single Sn atom adsorbed on Ru(0001)
functional: RPBE
remark: the same calculation in r2SCAN+rVV10 missed its lab check on barriers
activation energy for adatom hopping along the easiest direction: 0.079 eV